Simulation summary

LAK on r²SCAN geometries predicts that β-Ga2O3:W (C2/m, [W] = 9.5×10²⁰ cm⁻³, on 2.5% of Ga sites) (periodic neutral impurity centers, 6 O in the first coordination shell, pristine r2SCAN lattice vectors, non-SOC calculation) (remark: not checked against measurements; dopant states pin the Fermi level, so the carrier count is an estimate) has a calculated mean energy of the majority-spin W d level in the gap (above the valence band edge) of 2.95 eV, a calculated bottom of the majority-spin W d level in the gap (above the valence band edge) of 2.93 eV, a calculated top of the majority-spin W d level in the gap (above the valence band edge) of 2.95 eV, a filling of the majority-spin W d level in the gap of 100 % and a share on W of the majority-spin W d level in the gap of 80 %.
LAK on r²SCAN geometries gives tetragonal SnO2 (P42/mnm) with 4.17% of the Sn atoms replaced by W (1.1×10²¹ cm⁻³) (non-SOC calculation, ordered array of neutral impurities, host at its undoped r2SCAN lattice constants) (remark: not checked against measurements; dopant states pin the Fermi level, so the carrier count is an estimate) a calculated mean energy of the majority-spin W d level in the gap (above the valence band edge) of 1.67 eV, a calculated bottom of the majority-spin W d level in the gap (above the valence band edge) of 1.67 eV, a calculated top of the majority-spin W d level in the gap (above the valence band edge) of 1.68 eV, a filling of the majority-spin W d level in the gap of 100 % and a share on W of the majority-spin W d level in the gap of 72 %.
LAK on r²SCAN geometries gives β-Ga2O3 (C2/m) with W on 1.67% of the Ga sites (6.3×10²⁰ cm⁻³) (periodic array of neutral dopants, site beside 6 O, at the undoped r2SCAN lattice, site symmetry m, no spin-orbit coupling) (remark: not checked against measurements; dopant states pin the Fermi level, so the carrier count is an estimate) a calculated mean energy of the majority-spin W d level in the gap (above the valence band edge) of 3.00 eV, a calculated bottom of the majority-spin W d level in the gap (above the valence band edge) of 2.99 eV, a calculated top of the majority-spin W d level in the gap (above the valence band edge) of 3.00 eV, a filling of the majority-spin W d level in the gap of 100 % and a share on W of the majority-spin W d level in the gap of 80 %.
DFT-r2SCAN predicts that β-Ga2O3 (C2/m) with W on 4.17% of the Ga sites (1.6×10²¹ cm⁻³) (periodic array of neutral dopants, site beside 6 O, at the undoped r2SCAN lattice, site symmetry m, no spin-orbit coupling) (remark: not checked against measurements; dopant states pin the Fermi level, so the carrier count is an estimate) has a calculated mean energy of the majority-spin W d level in the gap (above the valence band edge) of 2.91 eV, a calculated bottom of the majority-spin W d level in the gap (above the valence band edge) of 2.85 eV, a calculated top of the majority-spin W d level in the gap (above the valence band edge) of 2.95 eV, a filling of the majority-spin W d level in the gap of 100 % and a share on W of the majority-spin W d level in the gap of 79 %.
TASK on r²SCAN geometries gives rhombohedral InGaZnO4 (R3m) with W substituting for 11.1% of the Ga (1.4×10²¹ dopants per cm³) (crystalline, Ga and Zn in distinct layers, ordered neutral dopants, lattice constants fixed at pristine r2SCAN values, dopant site symmetry m, SOC neglected) (remark: not checked against measurements; another form is close in energy, and other methods may prefer it) a calculated mean energy of the majority-spin W d level in the gap (above the valence band edge) of 2.48 eV, a calculated bottom of the majority-spin W d level in the gap (above the valence band edge) of 2.46 eV, a calculated top of the majority-spin W d level in the gap (above the valence band edge) of 2.49 eV, a filling of the majority-spin W d level in the gap of 100 % and a share on W of the majority-spin W d level in the gap of 71 %.